* CdZn4S5 in R3m: GGA-PBEsol elastic tensor component C13 46.71 GPa, elastic tensor component C33 139.5 GPa, elastic tensor component C44 24.26 GPa
* Li₄SSe in R3̄m, #166: PBE+D4 elastic tensor component C13 17.60 GPa, elastic tensor component C33 79.31 GPa, elastic tensor component C44 30.64 GPa, ν_H 0.185, aggregate compressional wave velocity V_P 5.809 km s⁻¹, transverse sound velocity v_t of the polycrystalline aggregate 3.612 km s⁻¹
* Al₂NbRu in I4̄m2, #119: GGA-PBEsol elastic tensor component C13 159.4 GPa, elastic tensor component C33 218.5 GPa, elastic tensor component C44 62.52 GPa, ν_H 0.360, aggregate compressional wave velocity V_P 6.101 km s⁻¹, transverse sound velocity v_t of the polycrystalline aggregate 2.852 km s⁻¹
* GeSiW in I4mm, #107: GGA-PBEsol elastic tensor component C13 103.1 GPa, elastic tensor component C33 455.8 GPa, elastic tensor component C44 177.7 GPa, ν_H 0.188, aggregate compressional wave velocity V_P 6.260 km s⁻¹, transverse sound velocity v_t of the polycrystalline aggregate 3.880 km s⁻¹
* C₂SiTi in P6₃mc, #186: GGA-PBEsol elastic tensor component C13 128.9 GPa, elastic tensor component C33 246.0 GPa, elastic tensor component C44 53.94 GPa
* GaIn₃S₂Se₂ in P3m1, #156: PBE+D3(BJ) elastic tensor component C13 12.47 GPa, elastic tensor component C33 40.01 GPa, elastic tensor component C44 9.42 GPa, ν_H 0.269
* GaInSe₂ in P6₃mc, #186: PBE+D3(BJ) elastic tensor component C13 11.17 GPa, elastic tensor component C33 38.32 GPa, elastic tensor component C44 8.98 GPa, ν_H 0.262
* AlO₆ScY₂ in R3̄, #148: GGA-PBEsol elastic tensor component C13 60.70 GPa, elastic tensor component C33 243.5 GPa, elastic tensor component C44 60.58 GPa, ν_H 0.282, aggregate compressional wave velocity V_P 7.151 km s⁻¹, transverse sound velocity v_t of the polycrystalline aggregate 3.941 km s⁻¹
* InN₄Sc₂Y in I4̄m2, #119: GGA-PBEsol elastic tensor component C13 114.5 GPa, elastic tensor component C33 348.9 GPa, elastic tensor component C44 134.8 GPa
* C₂CrTi in R3̄m, #166: GGA-PBE (remark: doubtful) elastic tensor component C13 161.5 GPa, elastic tensor component C33 543.1 GPa, elastic tensor component C44 212.4 GPa, ν_H 0.221, aggregate compressional wave velocity V_P 9.916 km s⁻¹, transverse sound velocity v_t of the polycrystalline aggregate 5.932 km s⁻¹
* CdMg₃O₆Zn₂ in P3m1, #156: LDA elastic tensor component C13 104.9 GPa, elastic tensor component C33 201.1 GPa, elastic tensor component C44 34.54 GPa, ν_H 0.370
* NiSe₂Zn in R3̄m, #166: GGA-PBE elastic tensor component C13 60.33 GPa, elastic tensor component C33 119.2 GPa, elastic tensor component C44 24.42 GPa, ν_H 0.336, aggregate compressional wave velocity V_P 4.285 km s⁻¹, transverse sound velocity v_t of the polycrystalline aggregate 2.129 km s⁻¹
* Cl₂MgNa₄Te₂ in I4/mmm, #139: GGA-PBE elastic tensor component C13 16.01 GPa, elastic tensor component C33 28.85 GPa, elastic tensor component C44 11.80 GPa, ν_H 0.277, aggregate compressional wave velocity V_P 3.702 km s⁻¹, transverse sound velocity v_t of the polycrystalline aggregate 2.058 km s⁻¹
* AgCl₅Li₄ in I4/mmm, #139: GGA-PBEsol elastic tensor component C13 21.21 GPa, elastic tensor component C33 68.97 GPa, elastic tensor component C44 13.48 GPa, ν_H 0.300, aggregate compressional wave velocity V_P 4.579 km s⁻¹, transverse sound velocity v_t of the polycrystalline aggregate 2.448 km s⁻¹
* SnSi5C6 in P3m1: GFN1-xTB (tight binding) elastic tensor component C13 84.62 GPa, elastic tensor component C33 414.8 GPa, elastic tensor component C44 101.0 GPa
* BeF₆Pd in R3̄, #148: GGA-PBE elastic tensor component C13 44.40 GPa, elastic tensor component C33 143.0 GPa, elastic tensor component C44 52.91 GPa, ν_H 0.204, aggregate compressional wave velocity V_P 5.017 km s⁻¹, transverse sound velocity v_t of the polycrystalline aggregate 3.058 km s⁻¹